Calculations on hexagonal Hf3C2Te (#194) with DFT (r2SCAN) yield a shear modulus μ of 120 GPa and a Young modulus of 292 GPa.
Calculations on tetragonal Nb5Ti2Rb2O10 (#139) with DFT (r2SCAN) yield a formation energy of -2.48 eV/atom.
With r²SCAN+U+rVV10, we obtain for orthorhombic V7RuCu8O32 (#35) a cell volume per atom of 10.7 Å³ per atom.
Calculations on monoclinic In2C3N6 (#5) with hybrid DFT (HSE06) yield a calculated bandgap energy of 2.13 eV.
Calculations on orthorhombic GaNiGe (#64) with DFT (r2SCAN) yield a density of 7.73 g cm⁻³, an energy relative to competing phases of 59 meV per atom, a cohesive energy Ec of 4.03 eV/atom and a DOS at the Fermi level of 0.31 per eV per atom.
Calculations on Ba3PaTa5O18 (P321) with DFT (r2SCAN) yield a r2SCAN electronic dielectric constant of 3.72.
With hybrid DFT (HSE06), we obtain for orthorhombic Li2Si4O9 (#26) a calculated minimum direct band gap of 7.29 eV.
With DFT (r2SCAN), we obtain for monoclinic Mo9Ta4Sb2As2 (#12) (no spin) a density of 11.19 g cm⁻³, a cohesive energy Ec of 5.61 eV/atom and a DOS at the Fermi level of 0.536 per eV per atom.
Calculations on the (100) orthorhombic Al24Pt9Y4 surface (#38) with the study of adsorption in HSE06 (starting from r²SCAN's structures) (remark: on one of two sides that nearly tie) yield a HSE06 adsorption energy of CO of -0.67 eV.
With r²SCAN+rVV10, we obtain for monoclinic CdHgP4 (#14) a density of 5.26 g cm⁻³, an energy relative to competing phases of 36 meV per atom and a cohesive energy Ec of 2.79 eV/atom.
With DFT (PBEsol), we obtain for the (01-11) trigonal AlCuLi surface (#156) a surface formation energy of 1.14 J m⁻².
Calculations on the (001) tetragonal GaReW3 surface (#129) with DFT (r2SCAN) yield a r²SCAN adsorption energy E_ads of molecularly adsorbed H2O of -0.41 eV.
With DFT (r2SCAN), we obtain for GdIr2Si2 (I4/mmm) a density of 11.99 g cm⁻³, an energy relative to competing phases of -116 meV per atom, a cohesive energy Ec of 6.67 eV/atom and a DOS at the Fermi level of 0.25 per eV per atom.
Calculations on CuAlPI (R3m) with HSE06+D3 yield a calculated bandgap energy of 2.58 eV.
Calculations on the (21-30) hexagonal Sc4Au3AgO8 surface (#194) with DFT (r2SCAN) yield a surface formation energy of 1.48 J m⁻².
Calculations on monoclinic InScSr2O4F2 (#14) with DFT (r2SCAN) yield a cell volume per atom of 14.0 Å³ per atom.
With DFT (r2SCAN), we obtain for monoclinic Ga7InO11F2 (#12) a density of 5.86 g cm⁻³, an energy relative to competing phases of 41 meV per atom and a cohesive energy Ec of 4.72 eV/atom.
With DFT (r2SCAN), we obtain for 3C-SiC (F-43m) a density of 3.22 g cm⁻³, an energy relative to competing phases of -294 meV per atom and a cohesive energy Ec of 6.44 eV/atom. Experimentally, it has a density of 3.16 g/cm³ (β) and a cohesive energy of 6.15 eV per atom (zincblende).
Calculations on Nd3NS3 (Pnma) with DFT (r2SCAN) (remark: 4f moments left out) yield a net magnetization of 0.00 μB/atom.
With hybrid DFT (HSE06), we obtain for ScZrIrPtSb2 (R3m) a calculated minimum direct band gap of 1.92 eV and a density of 10.10 g cm⁻³.
With DFT (r2SCAN), we obtain for the (110) tetragonal Nb4O5 surface (#137) a surface formation energy of 1.86 J m⁻².
Calculations on the (0001) trigonal NiN2O6 surface (#147) with r²SCAN+U+rVV10 yield a VBM depth below vacuum of 7.40 eV.
Calculations on tetragonal InRa2Sb2F (#132) with r²SCAN+rVV10 yield an energy relative to competing phases of -21 meV per atom.
With DFT (r2SCAN), we obtain for tetragonal RuCaSb (#129) (elements: metals) a lowest energy change on exchanging the positions of two dissimilar atoms of 3.59 eV.
Calculations on the (001) monoclinic Cu11NiGe3Sb surface (#11) with DFT (r2SCAN) yield a r²SCAN adsorption energy E_ads of molecularly adsorbed H2 of -0.29 eV.
With hybrid DFT (HSE06), we obtain for rhombohedral SnS2 (#166) a calculated bandgap energy of 1.96 eV. In experiments on SnS2 (P-3m1), the band gap is 2.2 eV (298 K, direct).
With DFT (r2SCAN), we obtain for TiBeSi (P63/mmc) a density of 3.73 g cm⁻³, an energy relative to competing phases of 38 meV per atom, a cohesive energy Ec of 4.93 eV/atom and a DOS at the Fermi level of 0.22 per eV per atom.
Calculations on Cu5Al5GeO12 (Pm) with r²SCAN+U+rVV10 yield a bulk modulus B of 131 GPa.
Calculations on hexagonal Ba4RaO5 (#194) with r²SCAN+rVV10 yield a net magnetization of 0.00 μB/atom.
With DFT-LDA, we obtain for trigonal Ti36GaO18 (#156) a net magnetization of 0.00 μB/atom.
Calculations on tetragonal Nb4Ta6NaS4 (#123) with DFT (r2SCAN) yield a bulk modulus B of 74 GPa.
With hybrid DFT (HSE06), we obtain for tetragonal Zn4TeSe2S (#121) a formation energy of -0.81 eV/atom.